| Compound | Space group | Functional | Result |
|---|---|---|---|
| Ga2Zr5Ge | I4/mcm | r2SCAN | states at the Fermi level per eV per atom of its element (Zr 4d) 0.92; states at the Fermi level per eV per atom of its element (Ga 4s) 0.019; states at the Fermi level per eV per atom of its element (Ga 4p) 0.18; states at the Fermi level per eV per atom of its element (Ge 4s) 0.011; states at the Fermi level per eV per atom of its element (Ge 4p) 0.087 |
| Al4NiYGe2 | R-3m | r2SCAN | interband ε2 (3 eV) 15; interband ε2 (5 eV) 11 |